DFT results

Task: estimate the DFT-PBEsol result for substitutional Ge on the Al site in rhombohedral Mg$_3$Zn$_8$Al (R3m, #160) (1 in 4) (remark: doubtful).
Answer: electronic density of states near the Fermi level (within about 0.4 eV) 0.270 states/eV per atom

Task: estimate the DFT (LDA) result for a neutral C-site vacancy (site 1 of 2) in triclinic Ti$_2$CN (P$\bar{1}$, #2) (24-atom cell).
Answer: electronic density of states near the Fermi level (within about 0.4 eV) 0.352 states/eV per atom

Task: estimate the DFT-PBEsol result for neutral Cr on the Fe site in tetragonal CrFe$_2$Pt$_9$ (P4/mmm, #123) (48-atom cell) (remark: not the ground state).
Answer: electronic density of states near the Fermi level (within about 0.4 eV) 1.147 states/eV per atom, near-E$_F$ spin polarization 1.55 %, net spin magnetic moment per cell 44.45 Bohr magnetons and highest spin moment of any atom 3.332 Bohr magnetons

Task: estimate the DFT-HSE06 result for substitutional Pb on the Bi site in orthorhombic Sc$_4$ZrNi$_2$Bi (Fmmm, #69) (1 in 4).
Answer: electronic density of states near the Fermi level (within about 0.4 eV) 0.651 states/eV per atom

Q: What does HSEsol give for monoclinic YCuAl$_2$ (C2/m, #12)?
A: The electronic density of states near the Fermi level (within about 0.4 eV) is 0.421 states/eV per atom.

Task: estimate the r2SCAN+rVV10+SOC result for substitutional Sn on the Si site in tetragonal ZrNi$_2$Si$_2$ (I4/mmm, #139) (1 in 10).
Answer: electronic density of states near the Fermi level (within about 0.4 eV) 0.570 states/eV per atom

Task: estimate the DFT-r2SCAN result for Sc8AsPS4 (Amm2).
Answer: electronic density of states near the Fermi level (within about 0.4 eV) 0.551 states/eV per atom

Task: estimate the r2SCAN+D3(BJ) result for tetragonal CuInSn$_2$ (P4/mmm, #123).
Answer: electronic density of states near the Fermi level (within about 0.4 eV) 0.374 states/eV per atom

Q: What does DFT-PBEsol give for Al substituting for Ag in alpha′-Ag3In (Pm-3m) (1 in 24)?
A: The electronic density of states near the Fermi level (within about 0.4 eV) is 0.287 states/eV per atom.

Q: What does DFT-HSE06 give for substitutional Ru on the vanadium site (12-fold site) in tetragonal V$_5$Se$_4$ (I4/m, #87) (1 in 15) (remark: doubtful: a missing or small moment may come from starting with too little spin, or none)?
A: The electronic density of states near the Fermi level (within about 0.4 eV) is 0.477 states/eV per atom.

Q: What does optB86b-vdW give for hexagonal TaMo$_3$S$_6$Se$_2$ (P$\bar{6}$m2, #187)?
A: The electronic density of states near the Fermi level (within about 0.4 eV) is 0.211 states/eV per atom.

Task: estimate the DFT (LDA) result for neutral Ge on the Sc site (next to 1 As, 2 Ge and 3 Te) in monoclinic Sc$_4$GeAsTe$_2$ (P2/m, #10) (32-atom cell).
Answer: electronic density of states near the Fermi level (within about 0.4 eV) 0.321 states/eV per atom

Q: What does DFT-r2SCAN give for a neutral Mo-site vacancy (6-fold site) in trigonal Mo$_2$V$_2$S$_7$Te (P3m1, #156) (36-atom cell)?
A: The electronic density of states near the Fermi level (within about 0.4 eV) is 0.332 states/eV per atom, the near-E$_F$ spin polarization is -22.73 %, the net spin magnetic moment per cell is 5.718 Bohr magnetons and the highest spin moment of any atom is 0.988 Bohr magnetons.

Task: estimate the DFT-r2SCAN result for TaRu3Si2 (P4/mmm) (remark: doubtful: the average over energy may be far from the value at the Fermi level itself, and can even change the other way).
Answer: electronic density of states near the Fermi level (within about 0.4 eV) 0.503 states/eV per atom

Task: estimate the OFR2 result for neutral interstitial H in cubic Ba$_2$MgBiO$_6$ (Fm$\bar{3}$m, #225) (30-atom cell).
Answer: electronic density of states near the Fermi level (within about 0.4 eV) 0.628 states/eV per atom

Task: estimate the GFN1-xTB (tight binding) result for tetragonal Nb$_5$S$_2$ (I4/mmm, #139).
Answer: electronic density of states near the Fermi level (within about 0.4 eV) 1.659 states/eV per atom

Task: estimate the DFT-PBEsol result for neutral interstitial C in body-centered cubic elemental sodium (32-atom cell) (remark: doubtful).
Answer: electronic density of states near the Fermi level (within about 0.4 eV) 0.521 states/eV per atom

Q: What does DFT-PBEsol give for substitutional Co on the Au site in L12 AuCu$_3$ (Pm$\bar{3}$m, #221) (1 in 8)?
A: The electronic density of states near the Fermi level (within about 0.4 eV) is 0.350 states/eV per atom, the near-E$_F$ spin polarization is -18.10 % and the highest spin moment of any atom is 1.146 Bohr magnetons.

Q: What does SG4 give for a neutral H interstitial in Na16Ba6N (Im-3m) (46-atom cell)?
A: The electronic density of states near the Fermi level (within about 0.4 eV) is 0.761 states/eV per atom.

Task: estimate the DFT-HSE06 result for substitutional Ge on the Ga site (next to 5 Ga, 1 Sn and 6 Ti) in tetragonal Ti$_4$Ga$_5$Sn (P4/m, #83) (1 in 15).
Answer: electronic density of states near the Fermi level (within about 0.4 eV) 0.351 states/eV per atom

Q: What does DFT-PBEsol give for rhombohedral MgTi$_4$S$_8$ (R$\bar{3}$m, #166)?
A: The electronic density of states near the Fermi level (within about 0.4 eV) is 0.457 states/eV per atom.

Task: estimate the optPBE-vdW result for substitutional Ti on the Bi site (site 1 of 2) in rhombohedral Bi$_3$Se$_4$ (R$\bar{3}$m, #166) (1 in 12).
Answer: electronic density of states near the Fermi level (within about 0.4 eV) 0.651 states/eV per atom, net spin magnetic moment per cell 0.002 Bohr magnetons and highest spin moment of any atom 0.001 Bohr magnetons

Q: What does DFT-HSE06 give for orthorhombic Ta$_4$TiNb$_4$ (Fmmm, #69)?
A: The electronic density of states near the Fermi level (within about 0.4 eV) is 1.171 states/eV per atom and the mixing enthalpy with respect to Fmmm Ta$_5$Nb$_4$ and Fmmm Ti$_5$Nb$_4$ is 13.78 meV per atom.

Task: estimate the HISS result for neutral Cr on the Sn site in tetragonal Fe$_2$CrCSn (P4/mmm, #123) (30-atom cell).
Answer: electronic density of states near the Fermi level (within about 0.4 eV) 0.268 states/eV per atom, near-E$_F$ spin polarization -9.01 %, net spin magnetic moment per cell 54.38 Bohr magnetons and highest spin moment of any atom 3.087 Bohr magnetons

Task: estimate the DFT-PBEsol result for rhombohedral Ag$_4$Mn$_3$Te$_8$ (R$\bar{3}$m, #166).
Answer: electronic density of states near the Fermi level (within about 0.4 eV) 0.586 states/eV per atom, near-E$_F$ spin polarization 7.60 % and highest spin moment of any atom 3.386 Bohr magnetons

Task: estimate the DFT-r2SCAN result for Ca2N (R-3m).
Answer: electronic density of states near the Fermi level (within about 0.4 eV) 0.270 states/eV per atom

Task: estimate the r2SCAN+SOC result for a neutral Cu vacancy in Ag2CuSn (P4/mmm) (32-atom cell).
Answer: electronic density of states near the Fermi level (within about 0.4 eV) 0.293 states/eV per atom

Task: estimate the DFT-r2SCAN result for Ba substituting for La (site 1 of 2) in MgLa3In12 (P4/mmm) (1 in 6).
Answer: electronic density of states near the Fermi level (within about 0.4 eV) 0.417 states/eV per atom

Q: What does HSEsol give for neutral Zr on the Bi site in trigonal Hf$_3$Zr$_3$VBi$_2$ (P31m, #157) (27-atom cell) (remark: doubtful: the average over energy may be far from the value at the Fermi level itself, and can even change the other way)?
A: The electronic density of states near the Fermi level (within about 0.4 eV) is 0.659 states/eV per atom.

Q: What does vdW-DF-cx give for substitutional S on the Br site in monoclinic WOBr$_2$I$_2$ (C2/m, #12) (25% S) (remark: doubtful)?
A: The electronic density of states near the Fermi level (within about 0.4 eV) is 0.537 states/eV per atom.

Q: What does rev-vdW-DF2 give for Li substituting for Mg (next to 2 Ag, 9 Mg and 3 Rh) in Mg3RhAg (C2/c) (1 in 18)?
A: The electronic density of states near the Fermi level (within about 0.4 eV) is 0.403 states/eV per atom.

Q: What does DFT-r2SCAN give for UMn4P2 (P42/mnm)?
A: The electronic density of states near the Fermi level (within about 0.4 eV) is 1.297 states/eV per atom.